Relaxed structures from a DFT study of the aqueous cleavage of the Si-N bond of Si(NHSiH3)2(NH2)-NHSiH3 (a cluster model of silicon nitride) by H3PO4 with H3O⁺; 3 further explicit waters, its parts already together

They can include metastable forms and fragments. Learned potentials proposed many of the starting structures.

The reactants' complex (26 H, 4 N, 8 O, 1 P and 4 Si atoms, charge +1, singlet), relaxed in B3LYP-D4 in a continuum of water:
43
pbc="F F F"
N 1.41 -0.962 0.069
Si 0.711 0.066 1.44
N 1.572 -0.473 2.803
Si 1.767 0.32 4.337
N -0.941 -0.306 1.487
Si -1.793 -1.242 2.667
N 0.991 1.689 1.042
Si 2.477 2.578 0.97
O -0.119 -0.102 -2.32
P -1.643 -0.48 -2.187
O -2.334 0.246 -1.085
O -1.639 -2.041 -2.054
O -2.358 -0.197 -3.548
O -0.245 -3.302 -0.208
O -1.449 2.758 -0.423
O -1.334 -1.222 -5.698
O 0.331 2.417 -2.436
H 1.07 -0.619 -0.848
H 2.436 -0.966 0.032
H 1.985 -1.407 2.739
H 0.857 1.488 4.352
H 3.161 0.791 4.542
H 1.424 -0.607 5.443
H -1.497 -0.043 0.661
H -3.245 -1.035 2.446
H -1.508 -2.7 2.559
H -1.429 -0.818 4.04
H -0.268 2.717 -1.705
H 2.498 3.699 1.945
H 2.683 3.15 -0.386
H 3.579 1.639 1.285
H 1.079 -1.944 0.116
H 1.229 2.652 -2.153
H -0.363 -1.226 -5.66
H 0.159 2.188 0.705
H -1.942 -0.614 -4.377
H -0.755 -3.544 0.583
H -1.88 1.895 -0.636
H -2.15 3.425 -0.472
H -1.113 -2.472 -1.308
H -1.581 -2.155 -5.806
H 0.093 0.905 -2.383
H 0.075 -4.144 -0.571

The products' complex (26 H, 4 N, 8 O, 1 P and 4 Si atoms, charge +1, singlet), relaxed in B3LYP-D4 in a continuum of water:
43
pbc="F F F"
N -0.663 2.016 1.47
Si -1.408 1.19 0.028
N -2.303 2.289 -0.888
Si -1.833 3.044 -2.387
N -2.3 -0.116 0.615
Si -2.14 -1.146 2.01
N 0.37 -3.64 0.027
Si 1.732 -4.628 -0.669
O -0.088 0.878 -0.887
P 1.007 -0.28 -1.1
O 2.317 0.55 -1.424
O 0.645 -1.08 -2.308
O 1.141 -1.026 0.209
O 0.967 4.072 0.475
O 2.963 2.161 0.582
O -1.439 -2.8 -1.976
O 1.647 0.552 2.307
H -0.15 2.876 1.143
H -1.348 2.314 2.176
H -3.234 2.53 -0.545
H -1.658 2.049 -3.473
H -2.914 3.988 -2.751
H -0.556 3.784 -2.235
H -3.055 -0.394 -0.02
H -1.061 -0.589 2.855
H -3.414 -1.17 2.77
H -1.809 -2.538 1.624
H 0.683 -2.648 0.228
H 1.182 -5.968 -0.948
H 2.149 -3.918 -1.892
H 2.786 -4.653 0.362
H 0.066 1.447 1.955
H -2.173 -2.304 -1.582
H -0.423 -3.517 -0.65
H 2.619 1.162 -0.686
H 1.763 3.491 0.446
H 0.753 4.253 -0.453
H 3.902 2.339 0.745
H 2.64 1.624 1.35
H -0.019 -4.032 0.894
H -0.746 -2.117 -2.167
H 1.511 -0.166 1.634
H 1.894 0.121 3.138

An intermediate (26 H, 4 N, 8 O, 1 P and 4 Si atoms, charge +1, singlet), relaxed in B3LYP-D4 in a continuum of water:
43
pbc="F F F"
N 2.437 1.446 1.537
Si 0.944 0.448 0.63
N 0.286 1.991 0.094
Si 0.997 2.944 -1.179
N 2.103 -0.368 -0.347
Si 1.832 -1.49 -1.637
N 0.432 -0.145 2.219
Si 0.011 -1.838 2.465
O -0.386 -0.559 -0.126
P -1.857 -0.389 -0.569
O -2.524 -1.81 -0.514
O -1.886 0.113 -2.055
O -2.636 0.57 0.277
O -1.868 1.214 2.607
O -0.681 3.482 2.36
O -1.422 -3.699 -1.989
O -1.512 -1.672 -3.887
H 3.08 0.823 2.037
H 2.079 2.114 2.227
H -0.73 1.961 -0.028
H 0.282 4.241 -1.253
H 2.426 3.179 -0.857
H 0.926 2.294 -2.513
H 3.088 -0.176 -0.177
H 3.174 -1.808 -2.192
H 1.006 -0.927 -2.73
H 1.214 -2.768 -1.203
H 0.999 0.191 3
H -1.436 -2.057 2.254
H 0.776 -2.748 1.582
H 0.339 -2.146 3.879
H -0.531 -3.951 -1.695
H -0.186 3.148 1.571
H -1.696 -0.574 -2.787
H 3.014 1.992 0.89
H -0.993 0.673 2.576
H -2.088 -2.546 -1.043
H -1.546 2.186 2.57
H -1.185 4.248 2.043
H -1.919 -4.529 -2.068
H -2.288 0.993 1.688
H -0.645 -1.561 -4.309
H -1.43 -2.49 -3.345

An intermediate (26 H, 4 N, 8 O, 1 P and 4 Si atoms, charge +1, singlet), relaxed in B3LYP-D4 in a continuum of water:
43
pbc="F F F"
N 2.373 1.44 1.563
Si 1.005 0.386 0.554
N 0.186 2.034 0.216
Si 0.77 2.951 -1.245
N 2.186 -0.044 -0.614
Si 2.003 -1.116 -1.969
N 0.605 -0.424 2.011
Si -0.397 -1.811 2.301
O -0.261 -0.465 -0.382
P -1.74 -0.293 -0.827
O -2.476 -1.645 -0.524
O -1.754 -0.072 -2.379
O -2.406 0.854 -0.145
O -2.417 1.633 2.545
O 0.006 2.917 2.889
O -1.236 -3.751 -1.506
O -1.339 -2.192 -3.799
H 3.074 0.821 1.985
H 1.946 1.974 2.332
H -0.835 1.867 0.107
H -0.014 4.201 -1.284
H 2.207 3.211 -1.037
H 0.507 2.097 -2.414
H 3.15 0.241 -0.446
H 3.364 -1.285 -2.54
H 1.125 -0.565 -3.026
H 1.492 -2.456 -1.588
H 1.115 -0.144 2.848
H -1.844 -1.49 2.289
H -0.153 -2.898 1.323
H -0.046 -2.298 3.659
H -0.352 -3.849 -1.114
H 0.231 2.62 1.08
H -1.553 -0.885 -2.964
H 2.9 2.115 0.998
H -2.534 0.856 3.111
H -2.025 -2.48 -0.861
H -0.886 2.49 2.873
H -0.153 3.84 3.138
H -1.661 -4.62 -1.419
H -2.441 1.282 1.627
H -0.493 -2.174 -4.273
H -1.231 -2.872 -3.096

An intermediate (26 H, 4 N, 8 O, 1 P and 4 Si atoms, charge +1, singlet), relaxed in B3LYP-D4 in a continuum of water:
43
pbc="F F F"
N -1.89 -2.038 1.792
Si -0.528 -0.87 0.919
N 0.731 -1.869 1.549
Si 2.443 -1.771 1.339
N -1.164 -1.199 -0.657
Si -2.756 -1.222 -1.315
N -1.151 0.51 1.811
Si -0.131 1.66 2.647
O -0.005 1.721 -1.68
P 1.225 1.128 -0.937
O 0.834 0.271 0.254
O 2.045 0.338 -1.988
O 2.114 2.31 -0.488
O 0.736 -1.444 -3.242
O -2.098 2.125 -0.337
O 3.672 2.134 1.511
O -0.716 0.604 -4.236
H -2.856 -1.716 1.669
H -1.745 -2.108 2.805
H 0.446 -2.682 2.093
H 3.059 -0.583 1.985
H 2.876 -1.787 -0.078
H 3.01 -2.972 2.008
H -0.443 -1.323 -1.371
H -3.715 -0.914 -0.225
H -2.933 -0.225 -2.402
H -3.108 -2.55 -1.887
H -1.996 0.322 2.352
H 0.258 2.788 1.77
H -0.937 2.199 3.772
H 1.1 1.043 3.194
H -1.857 -2.994 1.423
H -1.676 0.473 -4.253
H 3.369 2.724 2.221
H -1.892 1.602 0.483
H 2.734 2.205 0.332
H 0.148 -0.832 -3.758
H -2.204 3.044 -0.046
H -0.865 1.947 -1.129
H 1.56 -0.428 -2.489
H 3.607 1.238 1.887
H -0.547 1.094 -3.405
H 1.245 -1.953 -3.892

An intermediate (26 H, 4 N, 8 O, 1 P and 4 Si atoms, charge +1, singlet), relaxed in B3LYP-D4 in a continuum of water:
43
pbc="F F F"
N -0.56 -1.194 -1.607
Si -0.182 0.603 -0.958
N 0.244 1.124 -2.54
Si 0.877 2.577 -3.252
N -1.759 0.788 -0.274
Si -2.999 1.893 -0.772
N 0.388 2.387 -0.186
Si -0.083 2.652 1.545
O 0.918 -0.088 0.116
P 2.473 -0.283 0.228
O 2.771 -1.68 -0.434
O 2.753 -0.378 1.763
O 3.252 0.796 -0.415
O 1.411 -2.173 2.977
O 1.351 -3.625 0.593
O -1.265 -2.953 0.561
O -1.255 -1.376 2.804
H -1.297 -1.21 -2.318
H 0.264 -1.64 -2.025
H 0.104 0.412 -3.258
H 2.277 2.846 -2.836
H 0.821 2.404 -4.721
H 0.07 3.76 -2.854
H -2.132 -0.068 0.145
H -3.796 1.392 -1.924
H -3.931 2.146 0.354
H -2.339 3.156 -1.18
H -1.851 -1.548 3.55
H -1.42 3.272 1.542
H 0.917 3.585 2.11
H -0.056 1.372 2.269
H -0.87 -1.825 -0.844
H 2.227 -2.458 -0.08
H 0.012 3.181 -0.722
H 1.41 2.464 -0.276
H -1.376 -2.429 1.391
H 0.473 -1.873 2.999
H 0.369 -3.507 0.501
H 1.547 -4.545 0.361
H 2.206 -1.084 2.285
H -2.009 -3.573 0.526
H -1.385 -0.439 2.583
H 1.429 -2.862 2.277

A reactant or product on its own (12 H, 3 N, 4 O, 1 P and 3 Si atoms, singlet), relaxed in B3LYP-D4 in a continuum of water:
23
pbc="F F F"
N 1.529 -0.572 1.435
Si 0.239 -0.562 0.269
N 0.664 -0.583 -1.373
Si 0.669 0.752 -2.488
N -0.887 -1.763 0.667
Si -2.126 -2.414 -0.365
O -0.408 0.99 0.412
P -0.298 2.191 1.421
O -1.587 2.652 1.964
O 0.36 3.379 0.599
O 0.74 1.724 2.502
H 2.467 -0.412 1.061
H 1.57 -1.369 2.073
H 0.985 -1.475 -1.752
H -0.702 1.249 -2.767
H 1.466 1.889 -1.965
H 1.275 0.264 -3.749
H -0.859 -2.133 1.619
H -1.619 -3.502 -1.242
H -3.205 -2.961 0.492
H -2.661 -1.34 -1.235
H 1.211 3.173 0.173
H 1.178 0.821 2.247

A reactant or product on its own (12 H, 3 N, 4 O, 1 P and 3 Si atoms, singlet), relaxed in B3LYP-D4 in a continuum of water:
23
pbc="F F F"
N -0.977 2.325 0.274
Si -0.285 0.839 -0.076
N -0.099 0.545 -1.727
Si 1.25 -0.222 -2.527
N -1.407 -0.385 0.711
Si -1.984 -1.781 -0.322
O 1.161 0.422 0.582
P 1.681 -0.315 1.926
O 0.529 -1.111 2.468
O 1.887 0.91 2.951
O 2.977 -0.974 1.612
H -1.405 2.532 1.174
H -0.679 3.171 -0.209
H -0.812 0.938 -2.345
H 0.83 -0.487 -3.923
H 1.589 -1.493 -1.849
H 2.457 0.641 -2.537
H -0.845 -0.779 1.524
H -0.766 -2.463 -0.789
H -2.793 -2.627 0.576
H -2.784 -1.203 -1.416
H 2.693 1.428 2.788
H -2.219 0.087 1.134
